First-principles data

Formula  Space group  Theory  Result
NiCoMn₆  P6̄m2  PBEsol  density of electronic states g(E) within roughly 0.2 eV on either side of the Fermi level 1.263 states/eV per atom; maximum atom-resolved spin moment 0.004 μB; spin polarization near the Fermi level 1.31 %
SnCu₅Si  P4/mmm  rSCAN  density of electronic states g(E) within roughly 0.2 eV on either side of the Fermi level 0.282 states/eV per atom
CaPb₂NSb  P4/mmm  HSE06  density of electronic states g(E) within roughly 0.2 eV on either side of the Fermi level 0.210 states/eV per atom
Al3NiPt  P3m1  PBEsol  density of electronic states g(E) within roughly 0.2 eV on either side of the Fermi level 0.210 states/eV per atom; G_H 83.62 GPa; Young's modulus E in the Hill approximation 211.8 GPa; elastic modulus C11 246.3 GPa; elastic modulus C12 98.80 GPa; elastic modulus C13 92.14 GPa